Ge-I, complex of a substitutional S atom and a vacancy, at the measured lattice, charge +1, spin 1/2, about Cs symmetry, nucleus: Ge with 4 Ge at 2.44 to 2.48 Å, 2.48 Å from the atom with the most spin, mean of 2 alike; DD-PBE0 on HSE06 geometries (remark: probably depends on the cell's size; sensitive to the k-mesh; rough, as it's sensitive to the k-mesh; the isotropic part lacks core polarization); isotropic component of the germanium-73 hyperfine tensor: -7.04 MHz; b(⁷³Ge) (hyperfine tensor with A∥ = a + 2b): -2.14 MHz
zinc-blende Si₀.₅Ge₀.₅, complex of a Ga-on-Si substitution and H at an interstitial site, an ordered alloy, charge -1, spin 1/2, about Cs symmetry, nucleus: Ge with 1 H at 1.72 Å, 2 Si at 2.36 Å and 1 Ga at 2.40 Å, 3.29 Å from the atom with the most spin; DFT-HSE06 (remark: this charge is never the stable one; probably depends on the cell's size; the isotropic part lacks core polarization); isotropic component of the germanium-73 hyperfine tensor: -28.7 MHz; b(⁷³Ge) (hyperfine tensor with A∥ = a + 2b): -8.88 MHz
tetragonal GeO₂, complex of a F-on-O substitution and an O-site vacancy, charge 0, spin 1/2, about C2v symmetry, nucleus: Ge with 4 O at 1.87 to 1.99 Å, with the most spin, mean of 2 alike; PBEsol on HSE06 geometries (remark: the isotropic part lacks core polarization); isotropic component of the germanium-73 hyperfine tensor: -725 MHz; b(⁷³Ge) (hyperfine tensor with A∥ = a + 2b): -3.54 MHz
wurtzite AlN, complex of a Ga-on-Al substitution and a Ge-on-Al substitution, charge 0, spin 1/2, about Cs symmetry, nucleus: Ge with 4 N at 1.96 to 1.99 Å, part of the defect and with the most spin; DD-PBE0 on HSE06 geometries (remark: this charge is never the stable one; the isotropic part lacks core polarization); isotropic component of the germanium-73 hyperfine tensor: -550 MHz; b(⁷³Ge) (hyperfine tensor with A∥ = a + 2b): -8.47 MHz